the gas-phase dissociation HfCpMe⁺ → HfCp + CH3⁺ / ωB97M-V//ωB97X-D3(BJ) (remark: not checked against measurements) / fragmentation energy at 0 K: 6.78 eV